First-principles data

When a Ge_Al center in MgAl₂O₄ spinel (1 in every 16 substituted) is calculated with GW (G₀W₀@HSE06), the calculated largest energy gap near the Fermi level is 4.446 eV and the calculated E_LUMO − E_HOMO is 2.473 eV.
We ran OFR2 on a Ga_Al center (site 1 of 6) in trigonal RhCu₃Al₆ (P3m1, trigonal) (1 in every 18 substituted) (remark: doubtful: it includes the strain energy of another functional's geometry) and found that its substitution energy E_sub is 0.24 eV.
When a Sb_Ni center in L12 Ni₃Ge (8.33% Sb-doped) is calculated with OFR2, the density of states within about 0.4 eV of the Fermi energy is 0.716 states/eV per atom.
When orthorhombic ordered NbPdSi₀.₅Ge₀.₅ (Pmn2₁, orthorhombic) is calculated with GGA-PBEsol, the density of states within about 0.4 eV of the Fermi energy is 0.588 states/eV per atom and the ΔE_mix vs. Pnma NbPdSi and Pnma NbPdGe is 1.230 meV per atom.
When Pd substituting for Co in Co2Al3Si (Fd-3m) (1 in 8) is calculated with PET-OMat-S (machine-learned potential), the substitution energy E_sub is 0.33 eV.
We ran GGA-PBEsol on HfFeAuSi2 (I-4m2) and found that its atomic volume is 14.9 Å^3/atom.
We ran GGA-PBEsol on a neutral Va_Li center in rhombohedral KLi₆IrO₆ (R3̄m, rhombohedral) (vs. pure elements, 28 atoms/cell) and found that its energy of formation is 2.52 eV.
When a sheet of SnPt3S8 is calculated with r2SCAN meta-GGA, the CBM depth below vacuum is 4.77 eV.
We ran MACE-MPA-0 (machine-learned potential) on monoclinic Zr₃ScIr₆In₄ (Pm, monoclinic) and found that its atomic volume is 19.0 Å^3/atom.
When the (001) facet of orthorhombic ScCuGa₂ (Cmcm, orthorhombic) (t_film = 9.5 Å) is calculated with HSE06 hybrid DFT, the density of states within about 0.2 eV of the Fermi energy is 0.359 states/eV per atom.
We ran PET-OMat-S (machine-learned potential) on MnIr5 (P2/m) and found that its E_form is -0.09 eV/atom.
When the (100) surface of Sr2CuWO6 (I4/m) (5.4 Å film) is calculated with DFT-LDA, the work function Φ is 5.03 eV.